Computed values

## CaSc2Zn6 [#191]
r²SCAN results
resistivity times mean free path along worst axis: 24.3 ×10⁻¹⁶ Ω m²